First-principles data

| crystal | symmetry | theory | result |
|---|---|---|---|
| ordered Hf₂.₅Zr₁.₅PtCu | Cm | MACE-MPA-0 (machine-learned potential) | Voigt–Reuss–Hill shear modulus 51.23 GPa; modulus of elasticity (Hill average) 136.9 GPa; maximum phonon frequency at Γ (simulation cell) 193.6 cm-1; energy of mixing ΔE_mix (reference states: Hf₄PtCu and Zr₄PtCu, both in space group Cmmm) 4.491 meV atom⁻¹; Poisson's ratio (Voigt–Reuss–Hill average) 0.336; polycrystalline longitudinal sound velocity 4.159 km/s |
| V₂Mn₃Al | P4/mmm | MACE-MPA-0 (machine-learned potential) | Voigt–Reuss–Hill shear modulus 104.4 GPa; modulus of elasticity (Hill average) 267.5 GPa; C11 373.0 GPa; C12 129.8 GPa; C13 113.5 GPa; C33 376.4 GPa |